Calculated properties

Within r2SCAN meta-GGA, V_N near the SiO2/Al0.25Ga0.75N interface on the polar faces of Al0.25Ga0.75N (0.7 Å into the Al0.25Ga0.75N from interface 2, the N face, (000-1), of Al0.25Ga0.75N against SiO2, at a site bonded to 1 Al + 2 Ga + 1 Si) (remark: one site in one model; shallow levels aren't counted; the defect moves or rebonds away from this site; includes a wider rearrangement of the stack) is found to have a most stable defect charge state with the Fermi energy at the valence-band maximum of Al0.25Ga0.75N of 3 e and a stable charge state at the CBM of Al0.25Ga0.75N of 1 e.
a •N≡Ga3 dangling bond with an added F, near the interface of Al2O3 on Al0.25Ga0.75N(0001) (1.2 Å into the Al0.25Ga0.75N from interface 2, the N face, (000-1), of Al0.25Ga0.75N against Al2O3) was studied in r2SCAN meta-GGA (remark: one site in one model; shallow levels aren't counted; a lower structure may be missing; the passivant doesn't stay bonded at the defect; the defect moves or rebonds away from this site; its depth differs with its charge), where its most stable defect charge state with the Fermi energy at the valence-band maximum of Al0.25Ga0.75N equals 0.00 e and its stable charge state at the CBM of Al0.25Ga0.75N equals -2 e.
a Si dangling bond (backed by three N) with added F near the interface of Si3N4 on the polar faces of Al0.25Ga0.75N (1.0 Å into the amorphous Si3N4 from interface 2, the N face, (000-1), of Al0.25Ga0.75N against Si3N4) was studied in r2SCAN meta-GGA (remark: one site in one model; shallow levels aren't counted; a lower structure may be missing; the carrier is trapped on other atoms nearby), where its most stable defect charge state with the Fermi energy at the valence-band maximum of Al0.25Ga0.75N equals 1 e and its stable charge state at the CBM of Al0.25Ga0.75N equals 0.00 e.